BaPtSn3 (I4mm) was studied in r2SCAN+rVV10, where its elongation of the equilibrium shape equals 1.11, its flatness of the equilibrium shape equals 1, its share of the equilibrium shape on its main form of face equals 40 %, its mean surface energy of the equilibrium shape equals 0.84 J/m², its formation energy of a 5 nm particle equals -0.585 eV per atom and its sphericity of the equilibrium shape equals 0.95. Within band alignment (HSE06, as a correction to r2SCAN), the (112) surface plane of ordered Hf0.25Zr0.75O2 (#2) is found to have a barrier for electrons from GaAs by HSE06 of 1.37 eV, a barrier for holes from GaAs by HSE06 of 2.56 eV and a limiting barrier from GaAs by HSE06 at the most stable face of 1.37 eV. Within r2SCAN, Ta5Nb2W5 (C2/m) is found to have a density of 16.42 g/cm³, an energy above competing phases of 30 meV/atom, a cohesive energy of 7.74 eV/atom and a states at Fermi level of 0.81 per eV per atom. Within r2SCAN+rVV10, Sm3SbO3 (#12) (remark: 4f moments left out) is found to have a net moment of 0.00 μB/atom. Within r2SCANh, a neutral vacancy on the Te sublattice (VTe) in In2GeTe (#122) is found to have a change of the net moment by a vacancy of 0.00 μB. Within r2SCAN+rVV10, ullmannite-type PdSbSe is found to have a net moment of 0.00 μB/atom. Within a search for hops corrected in HSE06 (with a learned potential, which alone relaxed some or all structures), scheelite-type ZrGeO4 is found to have a migration barrier for interstitial H in all three directions, by HSE06 of 0.548 eV. Within HSE06, Be2Ge2AsP3 (#5) is found to have a calculated least direct gap of 1.81 eV and a calculated band gap with spin-orbit coupling of 1.44 eV.